First-principles data

* fluorine substituting for oxygen in amorphous indium zinc oxide with In:Zn = 1:3, charge +1, as a fluoride ion, with F bonded to Zn at 2.04 Å, Zn at 2.08 Å, In at 2.39 Å: DFT-r2SCAN (remark: a learned potential made the glass) highest local vibrational mode frequency of the defect (harmonic, frozen host) 341 1/cm, net atomic charge of that F from Bader analysis -0.80 e
* CH₃NCH(O)O on the (111) surface of copper: rev-vdW-DF2 (remark: this method missed its lab check; some starts fell apart, so it may be short-lived) E_form using CH₄, NH₃, H₂O and H₂ gases as references 4.04 eV
* α-Al2O3 (R-3c), vacancy of Al next to interstitial H, charge -1, spin 1/2, about C1 symmetry, nucleus: O with 4 Al at 1.86 to 2.08 Å, 2.29 Å from the atom with the most spin: PBEsol on HSE06 geometries isotropic hyperfine parameter a for ¹⁷O -22.6 MHz, anisotropic ¹⁷O hyperfine coupling constant b (A∥ = a + 2b) -23.6 MHz, CQ(¹⁷O) 3.19 MHz, N↑ − N↓ in the atom's Voronoi cell 0.145 electrons
* otherwise H-covered Ge(110), reaction H2Se(g) → SeH* + H* (dissociative adsorption) at two bonded surface atoms (bare Ge and bare Ge), 1.36 nm² cell: transition-state theory on HSE06-D3(BJ)//r2SCAN+rVV10 with a CCSD(T) cluster correction (remark: r2SCAN+rVV10 missed its lab check on barriers) log rate (base 10, s⁻¹ per free site) with the gas at 1 Torr as the initial state, at 400 °C 4.6, log rate (base 10, s⁻¹ per free site) with the gas at 1 Torr as the initial state, at 500 °C 4.3, log10[k(300 °C)/s⁻¹], starting from the adsorbed state 9.8, log10[k(400 °C)/s⁻¹], starting from the adsorbed state 10.2, log10[k(500 °C)/s⁻¹], starting from the adsorbed state 10.5
* gaseous SnMe2(SiH3), name: dimethyl(silyl)tin: ωB97M-V without VV10//ωB97X-D3(BJ) permanent dipole moment 0.82 D
* asymmetric 43.1° grain boundary (3 -15 5)/(13 -9 3) (Σ37) in fluorite NiSi2: RPBE (remark: not checked against measurements) grain-boundary energy γGB 0.85 J/m²
* β-Si₃N₄ (P6₃/m), vacancy–aluminum complex (VN–AlSi), charge +1, spin 1/2, on the N site with 3 Si at a mean 1.73 Å, about Cs symmetry, nucleus: Si with 4 N at 1.72 to 1.76 Å, 2.97 Å from the atom with the most spin, mean of 2 alike: r2SCAN on HSE06 geometries (remark: this charge is never the stable one; the isotropic part lacks core polarization) ²⁹Si isotropic hf coupling (Axx + Ayy + Azz)/3 -7.18 MHz, anisotropic HF interaction constant b for ²⁹Si (defined by A∥ = a + 2b) -0.46 MHz
* vapor-phase NH₃ addition to MoO₂Cl₂ producing Mo(NH₂O)(OH)Cl₂: PBE0-D3(BJ)//ωB97X-D3(BJ) (remark: not checked against measurements; spin-contaminated; part of the path wasn't followed, so the barrier may be higher) enthalpy change at 298 K from the separated reactants to the singlet activated complex of step 2 of 2 295.8 kJ mol⁻¹
* splitting of a free MoCl(CO)₃ molecule into neutral Mo(CO)₃ and Cl fragments: B2GP-PLYP-D3(BJ)//ωB97X-D3(BJ) (remark: not checked against measurements) 0 K bond dissociation energy 3.52 eV
* the gas-phase dissociative ionization e⁻ + RhCp(CO)(NCMe) → RhCp(CO) + MeCN⁺ + 2 e⁻, NCMe: acetonitrile: ωB97M-V//ωB97X-D3(BJ) (remark: not checked against measurements; a ground state's spin is unsure) 0 K thermochemical threshold energy 13.12 eV
* neutral Br atom interacting with a neutral Pt atom in vacuum, lowest-lying state found, classical elastic scattering, repulsive part of the interaction, Pt initially at rest, vs. Br lab kinetic energy: scalar-relativistic r2SCAN (remark: not checked against measurements) Sn at 141 eV 281 eV Å², Sn at 423 eV 560 eV Å², Sn at 1410 eV 1070 eV Å², Sn at 4229 eV 1770 eV Å²
* CpH adsorbed on Si-terminated PtSi(011) (axes b < a < c): RPBE//rev-vdW-DF2 (remark: the same calculation in rev-vdW-DF2 missed its lab check on binding energies) harmonic Gibbs free energy of adsorption at 10 Pa and 200 °C 0.25 eV, harmonic Gibbs free energy of adsorption at 10 Pa and 300 °C 0.53 eV, harmonic Gibbs free energy of adsorption at 10 Pa and 400 °C 0.81 eV
* cubic Laves phase Al₂Lu (Fd3̄m): DFT-r2SCAN (remark: not checked against measurements) square of the Drude plasma energy, (ħω_p)² 18.9 eV²
* [Sb(C₆H₄O₂)(OH)(H₂O)](aq), seesaw, singlet, ligand bound by 2 phenolic O; ligand, in any protonation state: catecholate: ωB97M-V/SMD//B3LYP-D4 with no outer waters Sb partial atomic charge (IAO) 1.63 e, intrinsic atomic orbital charge on the catecholate ligand -1.20 e, intrinsic atomic orbital (IAO) charge of the hydroxo ligand -0.54 e, net charge of the inner-sphere water molecule in the intrinsic atomic orbital basis 0.11 e, max q_IAO(H) 0.428 e
* HN(CH₃)₂* → CH₃NHCH₂* + H* on Rh(111): harmonic transition-state theory on rev-vdW-DF2 (remark: this method missed its lab check on barriers) decadic logarithm of the forward rate coefficient in s⁻¹ at 200 °C 6.5, decadic logarithm of the forward rate coefficient in s⁻¹ at 300 °C 7.6, decadic logarithm of the forward rate coefficient in s⁻¹ at 400 °C 8.4, log₁₀(k_−1/s⁻¹), reverse step, per site with θ = 1 for each reacting adsorbate, T = 300 °C 5.6, log10 of the probability of reaction per surface impingement from the gas at 300 °C 0.0
* am-InGaZnO₄, O atom (neighbours Ga at 1.86 Å (which has 4 O), Zn at 1.91 Å (4 O), Zn at 2.10 Å (5 O), Ga at 2.29 Å (5 O); 2.37 Å from the defect) at an O vacancy (charge +2; the missing O was bonded to 2 In, 1 Ga and 1 Zn; nearest metals Ga at 2.2 Å, Zn at 2.4 Å, In at 2.4 Å, In at 3.0 Å and Zn at 3.4 Å): r2SCAN with half a core hole (remark: such values missed their lab check; a learned potential made the glass) O K-edge XANES onset shift (same atom, with defect minus without) -0.71 eV, O K-edge absorption centroid shift relative to the same atom without the defect -0.43 eV
* [Hf(OH)₄(H₂O)₂](aq) + C₆H₆O₂ ⇌ [Hf(C₆H₄O₂)(OH)₂(H₂O)₂](aq) + 2 H₂O, ligand, in any protonation state: catecholate: LC-ωPBE-D3(BJ)/SMD//B3LYP-D4 with no outer waters (remark: not checked against measurements, and ωB97M-V/SMD's mean absolute error on binding constants is 8.1 log units) log K at 25 °C 6.1
* Ru(0001), with a quarter layer of O in hcp hollows (2×2), N atom (bonded to 3 C, and to Ru of the surface; one of 2 alike) of intact adsorbed 1,3-dimethylimidazol-2-ylidene, coverage 0.99 per nm²: RPBE ΔSCF on r2SCAN+rVV10 geometries (remark: not checked against measurements; a bond of the surface opens) core-level N 1s binding-energy shift (relative to N bonded to 3 C in gaseous IMe, after adding the adsorbate-free surface's work function) -0.19 eV
* O vacancy in the vicinity of the a-SiO₂/a-Al₂O₃ interface, 0.6 Å into the amorphous Al2O3 from interface 1, total charge +1, reaction: H in the O vacancy → the vacancy + H on a nearby anion: DFT-r2SCAN (remark: one path at one site in one model; not checked against measurements) Ea,fwd 2.02 eV, activation energy for the reverse reaction, Ea,r 0.27 eV, reaction energy (negative = exothermic) 1.74 eV
* bare TiN(100), reaction [C5H4N]* + Hf(NMe2)4 → NMe2* + [C5H4N]Hf(NMe2)3* (Hf(NMe2)4 = tetrakis(dimethylamido)hafnium) at a full inhibitor layer of pyridine (bound by pyridine → C5H4N* + ½ H2; 4.5 per nm²), less one molecule per cell,, 1.78 nm² cell: optB88-vdW//r2SCAN+rVV10 (remark: not checked against measurements; from a constrained structure, not a true saddle; its electronic state is in doubt) ΔE‡ (from the adsorbed state) 3.39 eV
* InAl7N8 (Cm), interstitial Si, an ordered alloy: DFT-r2SCAN (remark: the spin is unsure; a lower state may be missing; the guest may have taken a host atom's site) number of unpaired electrons in the +4 charge state 0.0
* amorphous multicomponent oxide with In, Ga and Zn cations in a mole ratio of 2:1:3, Zn atom (neighbours O at 1.90, 1.98 and 2.15 Å; H at 1.62 Å; nearest metal Ga at 2.63 Å; 1.62 Å from the defect) at an O vacancy holding one H (charge -1; as H on metal; the missing O was bonded to 2 In, 1 Ga and 1 Zn; nearest metals In at 2.1 Å, Zn at 2.1 Å, Ga at 2.1 Å, In at 2.2 Å and Zn at 3.3 Å): HSE06 ΔSCF on r2SCAN geometries (remark: not checked against measurements; a learned potential made the glass; metals trap two of the electrons, and in HSE06 such forms are almost never as stable as charge +1; includes a lasting rearrangement of the glass; without the cell's charged background, about 0.2 eV higher per unit of positive charge) XPS chemical shift ΔEb of the Zn 2p level relative to its mean in the defect-free film 0.62 eV
* monoclinic HfO₂ (P2₁/c), phosphorus substitutional on oxygen (PO), O site, CN = 3 (Hf), d_avg = 2.08 Å, M = 0 μB (q = +1), 1 μB (q = 0): DFT-r2SCAN (remark: it has rearranged away from the named sites; one charge is never the lowest (negative U)) configuration-coordinate difference ΔQ between the q = +1 and q = 0 equilibrium geometries 5.33 amu^½ Å, maximum displacement of any atom between the q = +1 and q = 0 geometries 0.58 Å
* TiSi₂ (Fddd), chlorine interstitial migration, at rest Cl takes a site of Si and pushes that atom out, with a the shortest axis and c the longest, at the highest saddle for diffusion within the (010) plane, Cl next to 6 Si and 2 Ti, host Si displaced off the lattice sites: DFT-r2SCAN (remark: rough, from a coarse k-mesh) relaxation volume 24.2 Å^3